formula & space group & case & theory & remark & result \\
\hline
InBN$_2$ & P3m1, No. 156 & - & DFT-PBEsol & doubtful & mean high-frequency relative permittivity 8.082; polarization-averaged long-wavelength refractive index 2.843 \\
Ce2AsCl2I & P4mm & - & optB86b-vdW & doubtful: it includes the strain energy of another functional's geometry & ΔE$_f$ -1.74 eV atom⁻¹ \\
Nb$_4$GeC$_3$ & P6$_3$/mmc, No. 194 & - & PET-OMAD-S (machine-learned potential) & - & volume 12.5 Å^3/atom \\
chalcopyrite CuBSe$_2$ & - & - & DD-r2SCANH & - & computed band gap 2.40 eV \\
CrPt2Cd & P4/mmm & - & HISS & - & computed band gap 0.00 eV \\
HfWSeTe3 & Pm & - & rVV10 & - & DOS within ~0.2 eV of E$_F$ 0.632 states/eV per atom; Hill-averaged shear modulus G$_H$ 20.88 GPa; aggregate Young's modulus Y (VRH) 52.05 GPa; polycrystalline Poisson's ratio ν (Hill average) 0.247 \\
Fe3Co4 & I4/mmm & - & DFT-PBEsol & - & DOS within ~0.2 eV of E$_F$ 0.658 states/eV per atom; near-E$_F$ spin polarization -56.01 %; maximum atom-resolved spin moment 2.689 μB \\
Cu$_3$Co & Cmcm, No. 63 & moments alternating up-down-up-down & DFT-PBEsol & - & DOS within ~0.4 eV of E$_F$ 1.209 states/eV per atom; maximum atom-resolved spin moment 0.001 μB; relative energy vs. the run started with all spins parallel 214.7 meV per Co atom \\
KSeO$_4$ & P$\bar{1}$, No. 2 & - & DFT-PBEsol & - & ΔE$_f$ -0.99 eV atom⁻¹ \\
GaB3N2Sb2 & Pm & - & PET-OMat-S (machine-learned potential) & doubtful: it includes the strain energy of another functional's geometry & ΔE$_f$ 0.32 eV atom⁻¹ \\
CuSrOF & P4/nmm, No. 129 & - & BLYP+D3(BJ) & - & ΔE$_f$ -2.31 eV atom⁻¹ \\
HgPb$_4$Se$_5$ & I4/mmm, No. 139 & - & PET-MAD-S 1.6 (machine-learned potential) & - & elastic constant C$_{44}$ 13.49 GPa; polycrystalline Poisson's ratio ν (Hill average) 0.308 \\